crystal  space group  functional  remark  degree of spin polarisation of a current flowing in the best direction [%]  maximum altermagnetic spin splitting [eV]  mean altermagnetic spin-splitting energy ⟨ΔE⟩ [eV]
Heusler Co2ZrSn  Fm-3m  DFT-r2SCAN  not an altermagnet  0.00  0.00  0.000